Computed values

According to HSE06-D3(BJ)//r2SCAN+rVV10, the etch step (*O)3SiF + HF(g) → (*O)2SiF2 + *OH (HF breaking the Si-O back bond; once the site has reacted with 1 HF) on bare α-quartz SiO2(0001), closed by siloxane bridges (1.44 nm² cell) (remark: one edge is a state of the slab's back) has a calculated band gap of the thin slab before the reaction step, including surface states of 7.43 eV, a position of the slab's highest filled level prior to reaction, with the vacuum level set to zero of -9.56 eV, a slab LUMO energy vs. vacuum before the reaction step of -2.13 eV, a calculated transition-state bandgap of the thin slab with surface states of 7.25 eV and a calculated bandgap of the thin slab with surface states in the adsorbed-product configuration of 7.36 eV.